gaseous iPrCp, name: isopropylcyclopentadienyl radical by ωB97M-V//ωB97X-D3(BJ) -> change in the anion's energy on relaxing from the neutral's geometry -0.19 eV